Simulation summary

* HfTi4C2N3 (R3m), P substituting for C (next to 6 Ti), 1 in 8: SevenNet-l3i5 (machine-learned potential) substitution energy 0.84 eV
* Zr₂AgIn (110) surface (P4/mmm, #123), 4.4 Å film: DFT (r2SCAN) mean distance to the nearest neighbour 2.900 Å, distance between the film's outermost nuclei 2.475 Å, shortest distance between two atoms 2.803 Å
* Ca2Pd3 (Cmce): hybrid DFT (HSE06) calculated band gap 0.00 eV
* Ta₄Ga₂N (100) surface (Pbam, #55), 10.8 Å film: DFT (r2SCAN) surface energy 2.81 J/m2